transition-state theory on rev-vdW-DF2//r2SCAN+rVV10 run on clean TiN(100) surface, dicobalt hexacarbonyl tert-butylacetylene adsorbed on a full inhibitor layer of aniline (bound by aniline → C6H6N* + ½ H2; 4.5 per nm²), less one molecule per cell,, 1.78 nm² supercell, gas pressure 10 Pa (remark: not checked against measurements; with estimated vibrations) finished: log10 of the equilibrium fractional coverage by the intact molecule, ignoring reactions (250 °C) = -9.0
rev-vdW-DF2//r2SCAN+rVV10 run on amorphous SiO2 with 4.1 OH per 100 Å² of surface, reaction C4H7O2* + H2 → nPrCOOH + H* at a full inhibitor layer of butanoic acid (bound by nPrCOOH + OH* → C4H7O2* + H2O; 3.4 per nm²), 1.45 nm² surface unit cell (remark: r2SCAN+rVV10 missed its lab check on layers' densities and losses; one patch of a glass that a learned potential made; the slab has a lower form) finished: reaction energy (from the separated reactants to the adsorbed products) = 0.55 eV, reaction energy (from the separated reactants to the separated products) = 1.31 eV, desorption energy of the gaseous product = 0.76 eV
rev-vdW-DF2//r2SCAN+rVV10 run on W (110), bare, isopropoxodimethylaluminium adsorbed on a full inhibitor layer of butanethiol (bound by BuSH → C4H9S* + ½ H2; 6.1 per nm²), 1.48 nm² surface unit cell (remark: not checked against measurements) finished: molecular adsorption energy (negative if bound) = -0.33 eV
transition-state theory on optB88-vdW//r2SCAN+rVV10 run on Cu (111), bare, reaction Mo(PhEt)2 → Mo(PhEt)* + PhEt* (Mo(PhEt)2 = bis(ethylbenzene)molybdenum), 1.48 nm² supercell, gas pressure 10 Pa (remark: r2SCAN+rVV10 missed its lab check on sticking probabilities; a structure isn't fully relaxed; crowded by its periodic images; the adsorbed molecule is an ion; the path was followed in a higher electronic state; the saddle covers only part of the step) finished: log10 of the forward rate per site in s⁻¹, ignoring the reverse reaction (250 °C) = -1.8
r2SCAN+rVV10 run on Ru (0001), bare, reaction [C4H11O3Si]H* + HfCp(NMe2)3 → [C4H11O3Si]Hf(C5H5)(NMe2)2* + HNMe2 (HfCp(NMe2)3 = (cyclopentadienyl)tris(dimethylamido)hafnium) at a full inhibitor layer of butyltrihydroxysilane (bound by Si(nBu)(OH)3 → SiC4H11O3* + ½ H2; 5.1 per nm²), 1.57 nm² surface unit cell (remark: not checked against measurements; from a constrained structure, not a true saddle) finished: transition-state energy (relative to the separated reactants) = 3.21 eV, activation barrier (from the adsorbed state) = 3.91 eV
transition-state theory on optB88-vdW//r2SCAN+rVV10 run on Mo (110), bare, reaction Al(iBu)3 → C12H26Al* + H* (by C-H scission; Al(iBu)3 = triisobutylaluminium) at a full inhibitor layer of butanethiol (bound by BuSH → C4H9S* + ½ H2; 5.9 per nm²), less one molecule per cell,, 1.54 nm² supercell, gas pressure 10 Pa (remark: not checked against measurements; an unconfirmed saddle; with estimated vibrations) finished: Arrhenius activation energy of the reaction from the adsorbed state (250 °C) = 1.39 eV, log10 of the rate constant of the reaction from the adsorbed state in s⁻¹ (250 °C) = -1.5, log10 of the reverse rate constant in s⁻¹ (250 °C) = 6.5, log10 of the reaction probability per collision (250 °C) = -12.5
HSE06-D3(BJ)//r2SCAN+rVV10 run on OH-covered m-HfO2(-111) (terminal hydroxyls: 2.3 nm⁻², bridging hydroxyls: 2.3 nm⁻²), reaction O-H* + MoO2Cl2 → O-MoO2Cl* + HCl at a full inhibitor layer of (dimethylamino)trimethylsilane (bound by SiMe3(NMe2) + H* → SiC3H9* + C2H7N; 3.1 per nm²), less one molecule per cell,, 1.31 nm² surface unit cell (remark: not checked against measurements; the reference layer relaxed to a lower form) finished: reaction energy (from the separated reactants to the adsorbed products) = -1.23 eV, reaction energy (from the separated reactants to the separated products) = -0.96 eV
transition-state theory on optB88-vdW//r2SCAN+rVV10 run on OH/H-terminated Si(100)-(2×1) (one of each per dimer, all OH on the same side of the dimer row), HfCl4 adsorbed on a full inhibitor layer of (dimethylamino)trimethylsilane (bound by SiMe3(NMe2) + H* → SiC3H9* + C2H7N; 3.4 per nm²), less one molecule per cell,, 1.18 nm² supercell, gas pressure 10 Pa (remark: not checked against measurements; with estimated vibrations) finished: log10 of the equilibrium fractional coverage by the intact molecule, ignoring reactions (250 °C) = -3.7